Computed values

## methylated amorphous SiO2 (a model of SiOCH), with 2.8 Si-CH3 and 1.4 OH per nm², reaction butanal → C4H8O(CH3)* (in which the surface's Si-C bond parts, with what it took from the surface in brackets), 1.45 nm² cell
r²SCAN+rVV10 results
remark: one patch of a glass that a learned potential made; the slab may have a lower form
QTAIM charge of the reacting Si atom at the transition state: 3.27 e
QTAIM charge of the reacting O atom at the transition state: -1.36 e